Simulation summary

Formula  Symmetry  Functional  Compression modulus [GPa]
CaPbW₂O₈  I-4  r²SCAN  79
CrMn₄Si₂  P4/nmm  r²SCAN  118
Be₂Al₃As₃Te₂  Imm2  PBEsol  66
LaNiAsO  P4/nmm  r²SCAN  95
Ga2Mo3O12  R-3  r2SCAN+U  24
Fe₂PdAl₂B₂  Cmmm  r²SCAN  200
B2 PtAl  Pm-3m  r²SCAN  205
Y2OS2  Pnma  r²SCAN  84
ScRh₃Ga₂  P-3m1  r²SCAN  190
Na₂BaCuGaSi₃  Pmn2₁  r²SCAN  36
HfGa2Al  I-4m2  r²SCAN  116
Sc₅Hf₂Ta₃Os₁₀  R-3m  r²SCAN  233
TiAg₂Al₅  I4/mmm  r²SCAN  106
CsLa₆Ta₁₁WO₄₀  P-1  r²SCAN  37
MoAlGe  Fdd2  r²SCAN  175
AgPt₂IrSe₆  P-31m  r2SCAN+rVV10  59
Sc₁₇Zr₁₈Re  P312  PBEsol  80
V₅B₆  Cmmm  r²SCAN  292
TaW₂Co₂NiB₃  P2₁/c  LDA  352
Sc3Mg12Si  P21/m  r²SCAN  45
YSc₂PbN  P4/mmm  r²SCAN  103
Zr₅Si₄  P6₃/mcm  r²SCAN  135
WReBe₃Si  P6₃mc  r²SCAN  249
Sc₂TeO₆  P321  r²SCAN  168